Simulation summary

simple cubic Bi in Pm-3m by GGA-PBEsol → N(E) within ~0.2 eV of EF 0.543 states/eV per atom, average band velocity magnitude at EF 17.36 10⁵ m/s
TaNbW₂Se₈ in P-6m2, under uniaxial strain of -1% in the [11-20] direction by PBE+D3(BJ) → cell volume per atom 20.4 Å³ per atom
LiMg5O3F5 in R3m by vdW-DF2 → cell volume per atom 11.8 Å³ per atom
zinc blende ZnTe by r2SCAN meta-GGA → K0 50 GPa [measured: bulk modulus = 51 GPa (cubic ZnS type, mean cation polyhedral modulus, equals crystal's by symmetry)]